DFT results

Q: What does vdW-DF2 give for the point defect Ru(Ti) in Ti2NbVO8 in Immm (on 1 of 8 sublattice sites)?
A: The net magnetic moment of the simulation cell (spin only) is 6 Bohr magnetons and the largest atomic spin magnetic moment is 1.464 Bohr magnetons.

Q: What does GGA-PBEsol give for the point defect As(S) in La3SO3 in R-3 (on 1 of 4 sublattice sites)?
A: The net magnetic moment of the simulation cell (spin only) is 1 Bohr magnetons and the largest atomic spin magnetic moment is 0.022 Bohr magnetons.

Task: estimate the GGA-PBEsol result for Zn substituting for Te in TeO3 in R-3c (1 in 8).
Answer: net magnetic moment of the simulation cell (spin only) 4 Bohr magnetons and largest atomic spin magnetic moment 0.443 Bohr magnetons

Task: estimate the HSE06+D3(BJ) result for the point defect Ta(Hf) (site 1 of 2) in Hf2ZrVSe8 in P2/m (on 1 of 4 sublattice sites).
Answer: net magnetic moment of the simulation cell (spin only) 3.043 Bohr magnetons and largest atomic spin magnetic moment 1.810 Bohr magnetons